{"formula": "Ba4Co3NbO12", "sg": "P1", "xc": "r2SCAN+U shifted to the HSE06 gap", "refractive index extrapolated to infinite wavelength": 2.35, "ε_inf": 5.54, "n(589 nm)": 2.52, "double refraction at long wavelengths": 0.132, "birefringence Δn at 589 nm": 0.189, "lowest photon energy with direct absorption coefficient α_dir ≥ 1 μm⁻¹ [eV]": 2.53}
{"formula": "cubic Cs2MoCl6", "sg": "Fm-3m", "xc": "r2SCAN+U+rVV10 shifted to the HSE06 gap", "refractive index extrapolated to infinite wavelength": 1.92, "ε_inf": 3.68, "n(589 nm)": 1.96, "lowest photon energy with direct absorption coefficient α_dir ≥ 1 μm⁻¹ [eV]": 1.68, "calculated blueshift of the absorption onset from the bandgap [eV]": 0.22, "lowest photon energy with direct absorption coefficient α_dir ≥ 10 μm⁻¹ [eV]": 3.00}
{"formula": "Ni2Pt3O8", "sg": "C2/m", "xc": "r2SCAN+U shifted to the HSE06 gap", "refractive index extrapolated to infinite wavelength": 2.50, "ε_inf": 6.23, "n(589 nm)": 2.63, "double refraction at long wavelengths": 0.214, "birefringence Δn at 589 nm": 0.245, "Abbe number (νd)": 13}
{"formula": "orthorhombic RbSO2Br", "sg": "Pmmn", "xc": "r2SCAN+rVV10 shifted to the HSE06 gap", "refractive index extrapolated to infinite wavelength": 1.96, "ε_inf": 3.83, "n(589 nm)": 2.24, "double refraction at long wavelengths": 0.660, "birefringence Δn at 589 nm": 1.225, "lowest photon energy with direct absorption coefficient α_dir ≥ 1 μm⁻¹ [eV]": 2.71}
{"formula": "CaFeAsF", "sg": "P4/nmm", "xc": "r2SCAN shifted to the HSE06 gap", "refractive index extrapolated to infinite wavelength": 3.12, "ε_inf": 9.73, "n(589 nm)": 4.01, "double refraction at long wavelengths": 0.895, "birefringence Δn at 589 nm": 1.525, "lowest photon energy with direct absorption coefficient α_dir ≥ 1 μm⁻¹ [eV]": 1.12}
{"formula": "monoclinic NaMgMnBr5", "sg": "C2/c", "xc": "r2SCAN+U+rVV10 shifted to the HSE06 gap", "refractive index extrapolated to infinite wavelength": 1.80, "ε_inf": 3.23, "n(589 nm)": 1.83, "double refraction at long wavelengths": 0.021, "birefringence Δn at 589 nm": 0.024, "Abbe number (νd)": 30}
{"formula": "hexagonal SnP3O9", "sg": "P-6c2", "xc": "r2SCAN shifted to the HSE06 gap", "refractive index extrapolated to infinite wavelength": 2.07, "ε_inf": 4.28, "n(589 nm)": 1.02, "double refraction at long wavelengths": 1.101, "birefringence Δn at 589 nm": 1.649, "lowest photon energy with direct absorption coefficient α_dir ≥ 1 μm⁻¹ [eV]": 1.40}
{"formula": "wurtz-kesterite Ag2CdSnS4", "xc": "r2SCAN+rVV10 shifted to the HSE06 gap", "refractive index extrapolated to infinite wavelength": 2.49, "ε_inf": 6.22, "n(589 nm)": 2.70, "double refraction at long wavelengths": 0.029, "birefringence Δn at 589 nm": 0.075, "lowest photon energy with direct absorption coefficient α_dir ≥ 1 μm⁻¹ [eV]": 1.63}
{"formula": "Bi2MgS4", "sg": "C2/m", "xc": "r2SCAN shifted to the HSE06 gap + SOC", "refractive index extrapolated to infinite wavelength": 3.04, "ε_inf": 9.25, "n(589 nm)": 3.68, "double refraction at long wavelengths": 0.213, "birefringence Δn at 589 nm": 0.412, "lowest photon energy with direct absorption coefficient α_dir ≥ 1 μm⁻¹ [eV]": 1.91}
{"formula": "orthorhombic LiBiHfS4", "sg": "Imma", "xc": "r2SCAN shifted to the HSE06 gap", "refractive index extrapolated to infinite wavelength": 2.73, "ε_inf": 7.46, "n(589 nm)": 3.04, "double refraction at long wavelengths": 0.077, "birefringence Δn at 589 nm": 0.148, "lowest photon energy with direct absorption coefficient α_dir ≥ 1 μm⁻¹ [eV]": 2.69}
{"formula": "monoclinic C20H30Se", "sg": "C2", "xc": "r2SCAN+rVV10 shifted to the HSE06 gap", "refractive index extrapolated to infinite wavelength": 1.70, "ε_inf": 2.88, "n(589 nm)": 1.72, "double refraction at long wavelengths": 0.121, "birefringence Δn at 589 nm": 0.143, "Abbe number (νd)": 35}
{"formula": "monoclinic Tl2HgMnCl6", "sg": "C2/m", "xc": "r2SCAN+U+rVV10 shifted to the HSE06 gap", "refractive index extrapolated to infinite wavelength": 2.05, "ε_inf": 4.21, "n(589 nm)": 2.14, "double refraction at long wavelengths": 0.041, "birefringence Δn at 589 nm": 0.047, "lowest photon energy with direct absorption coefficient α_dir ≥ 1 μm⁻¹ [eV]": 3.17}
{"formula": "rhombohedral KAg2RhCl6", "sg": "R-3", "xc": "r2SCAN+rVV10 shifted to the HSE06 gap", "refractive index extrapolated to infinite wavelength": 1.89, "ε_inf": 3.57, "n(589 nm)": 1.95, "double refraction at long wavelengths": 0.078, "birefringence Δn at 589 nm": 0.100, "Abbe number (νd)": 18}
{"formula": "trigonal LaCuZnP2", "sg": "P3m1", "xc": "r2SCAN shifted to the HSE06 gap", "refractive index extrapolated to infinite wavelength": 3.83, "ε_inf": 14.7, "n(589 nm)": 4.16, "double refraction at long wavelengths": 0.161, "birefringence Δn at 589 nm": 0.391, "lowest photon energy with direct absorption coefficient α_dir ≥ 1 μm⁻¹ [eV]": 1.37}
{"formula": "monoclinic K3Ac2BiS6", "sg": "C2/m", "xc": "r2SCAN+rVV10 shifted to the HSE06 gap", "refractive index extrapolated to infinite wavelength": 2.27, "ε_inf": 5.15, "n(589 nm)": 2.40, "double refraction at long wavelengths": 0.129, "birefringence Δn at 589 nm": 0.163, "Abbe number (νd)": 13}
{"formula": "WOBr4", "sg": "I4/m", "xc": "r2SCAN shifted to the HSE06 gap + SOC", "refractive index extrapolated to infinite wavelength": 2.84, "ε_inf": 8.08, "n(589 nm)": 3.86, "double refraction at long wavelengths": 0.281, "birefringence Δn at 589 nm": 0.693, "lowest photon energy with direct absorption coefficient α_dir ≥ 1 μm⁻¹ [eV]": 1.48}
{"formula": "monoclinic KNaPaTe3", "sg": "P21/m", "xc": "r2SCAN+rVV10 shifted to the HSE06 gap", "refractive index extrapolated to infinite wavelength": 2.38, "ε_inf": 5.68, "n(589 nm)": 2.59, "double refraction at long wavelengths": 0.158, "birefringence Δn at 589 nm": 0.257, "lowest photon energy with direct absorption coefficient α_dir ≥ 1 μm⁻¹ [eV]": 2.14}
{"formula": "Y2NiCoO6", "sg": "P21/c", "xc": "r2SCAN+U shifted to the HSE06 gap", "refractive index extrapolated to infinite wavelength": 2.69, "ε_inf": 7.21, "n(589 nm)": 4.17, "double refraction at long wavelengths": 0.064, "birefringence Δn at 589 nm": 0.860, "lowest photon energy with direct absorption coefficient α_dir ≥ 1 μm⁻¹ [eV]": 2.07}
{"formula": "tetragonal Cs2NpO2Cl4", "sg": "I4/mmm", "xc": "r2SCAN+rVV10 shifted to the HSE06 gap", "refractive index extrapolated to infinite wavelength": 1.68, "ε_inf": 2.81, "n(589 nm)": 1.70, "double refraction at long wavelengths": 0.003, "birefringence Δn at 589 nm": 0.015, "Abbe number (νd)": 39}
{"formula": "monoclinic SrSbO2F", "sg": "P21/m", "xc": "r2SCAN shifted to the HSE06 gap", "refractive index extrapolated to infinite wavelength": 1.80, "ε_inf": 3.23, "n(589 nm)": 1.84, "double refraction at long wavelengths": 0.116, "birefringence Δn at 589 nm": 0.133, "Abbe number (νd)": 26}
{"formula": "monoclinic In2S3", "sg": "C2/m", "xc": "r2SCAN shifted to the HSE06 gap", "refractive index extrapolated to infinite wavelength": 2.64, "ε_inf": 6.95, "n(589 nm)": 2.92, "double refraction at long wavelengths": 0.058, "birefringence Δn at 589 nm": 0.076, "lowest photon energy with direct absorption coefficient α_dir ≥ 1 μm⁻¹ [eV]": 2.00, "measured": "In2S3 (β, I41/amd): electronic permittivity 6.5 (300 K, n-type); In2S3 (γ, P-3m1): refractive index 3.06 (300 K, As-doped)"}
{"formula": "orthorhombic SnAs2Se4", "sg": "Cmcm", "xc": "r2SCAN shifted to the HSE06 gap", "refractive index extrapolated to infinite wavelength": 5.44, "ε_inf": 29.6, "n(589 nm)": 4.84, "double refraction at long wavelengths": 1.752, "birefringence Δn at 589 nm": 0.867, "lowest photon energy with direct absorption coefficient α_dir ≥ 1 μm⁻¹ [eV]": 0.72}
{"formula": "monoclinic CeAgF5", "sg": "C2/c", "xc": "r2SCAN shifted to the HSE06 gap", "refractive index extrapolated to infinite wavelength": 1.70, "ε_inf": 2.90, "n(589 nm)": 1.85, "double refraction at long wavelengths": 0.333, "birefringence Δn at 589 nm": 0.535, "lowest photon energy with direct absorption coefficient α_dir ≥ 1 μm⁻¹ [eV]": 2.61}
{"formula": "monoclinic Th(SO4)2·9H2O", "sg": "P21/m", "xc": "r2SCAN+rVV10 shifted to the HSE06 gap", "refractive index extrapolated to infinite wavelength": 1.54, "ε_inf": 2.36, "n(589 nm)": 1.55, "double refraction at long wavelengths": 0.022, "birefringence Δn at 589 nm": 0.022, "Abbe number (νd)": 83}